{"compound": "C14 Ru2Yb", "method": "r2SCAN", "DOS at the Fermi level (SOC included) [per eV per atom]": 2.35}
{"compound": "AgAu2Mg", "space_group": "Fm-3m", "method": "r2SCAN", "DOS at the Fermi level (SOC included) [per eV per atom]": 0.27}
{"compound": "CuGa4Ir5", "space_group": "P4/mmm", "method": "r2SCAN", "DOS at the Fermi level (SOC included) [per eV per atom]": 0.27}
{"compound": "HfMoPdZr", "space_group": "P4mm", "method": "r2SCAN", "DOS at the Fermi level (SOC included) [per eV per atom]": 0.63}
{"compound": "Al10Ru2U", "space_group": "Cmcm", "method": "r2SCAN", "DOS at the Fermi level (SOC included) [per eV per atom]": 0.38}
{"compound": "Co2CuHf2", "space_group": "Immm", "method": "r2SCAN", "DOS at the Fermi level (SOC included) [per eV per atom]": 0.69, "cohesive energy per atom with spin-orbit coupling (SOC) [eV per atom]": 5.27}
{"compound": "HfTi2Zn3", "space_group": "P4/mmm", "method": "r2SCAN", "DOS at the Fermi level (SOC included) [per eV per atom]": 0.24, "cohesive energy per atom with spin-orbit coupling (SOC) [eV per atom]": 3.52}
{"compound": "MgPt6Sb", "space_group": "Fm-3m", "method": "r2SCAN", "DOS at the Fermi level (SOC included) [per eV per atom]": 0.54}
{"compound": "Co6Nb5Ta2", "space_group": "R-3m", "method": "r2SCAN", "DOS at the Fermi level (SOC included) [per eV per atom]": 0.93, "cohesive energy per atom with spin-orbit coupling (SOC) [eV per atom]": 5.84}
{"compound": "HfCu4Al8", "space_group": "I4/mmm", "method": "r2SCAN", "DOS at the Fermi level (SOC included) [per eV per atom]": 0.27, "cohesive energy per atom with spin-orbit coupling (SOC) [eV per atom]": 4.12}
{"compound": "In2TaTi5", "space_group": "I4/mmm", "method": "r2SCAN", "DOS at the Fermi level (SOC included) [per eV per atom]": 0.68}
{"compound": "YGaTe2", "space_group": "R-3m", "method": "r2SCAN+rVV10", "DOS at the Fermi level (SOC included) [per eV per atom]": 0.017}
{"compound": "Fe6IrSi", "space_group": "P4/mmm", "method": "r2SCAN", "DOS at the Fermi level (SOC included) [per eV per atom]": 0.75, "cohesive energy per atom with spin-orbit coupling (SOC) [eV per atom]": 4.97}
{"compound": "IrPtRuTi", "space_group": "Pmmm", "method": "r2SCAN", "DOS at the Fermi level (SOC included) [per eV per atom]": 0.79, "cohesive energy per atom with spin-orbit coupling (SOC) [eV per atom]": 6.26}
{"compound": "CoFe2Sn3", "space_group": "Cmmm", "method": "r2SCAN", "DOS at the Fermi level (SOC included) [per eV per atom]": 0.57}
{"compound": "CePt5", "space_group": "P6/mmm", "method": "r2SCAN", "DOS at the Fermi level (SOC included) [per eV per atom]": 0.93}